- PtPdP (space group P-62m), in the PdNiP lattice: GGA-PBEsol calculated band gap 0.00 eV
- MoAsBr (space group R3m), at 0.5 GPa: r2SCAN+rVV10 calculated band gap 0.60 eV
- CdZn2Ca3S3Se3 (space group P31m): GGA-PBEsol calculated band gap 1.53 eV
- FeAuOS (space group Cmme), in the AuFeOSe lattice: r²SCAN calculated band gap 0.00 eV
- NaZnHBr2 (space group Pmmm): HSE06@PBE calculated band gap 2.67 eV
- Al6NbTa (space group P4/mmm), -0.5% equibiaxial strain in (001): TPSS calculated band gap 0.00 eV
- A-type Y2O3 (space group P-3m1), +2% biaxial strain in the (10-10) plane: HSE06@PBE calculated band gap 5.96 eV; vs experimental value: unstrained Y2O3 (cubic, Ia-3): band gap = 5.6 eV
- AlSc3Y2N6 (space group P3m1), +1.5% equibiaxial strain in (0001): DFT-LDA calculated band gap 0.00 eV
- R8 Ge, +0.8% equibiaxial strain in (0001): GGA-PBE calculated band gap 0.00 eV
- ZnHgS2 (space group P3m1), +1% equibiaxial strain in (10-10): TASK calculated band gap 1.59 eV
- Ga2SeS, sheet, +0.5% biaxial strain in its plane: HSE06@PBE calculated band gap 3.14 eV
- Ga4Na9 (space group Cmcm), pressure: 1 GPa: DFT-LDA calculated band gap 0.00 eV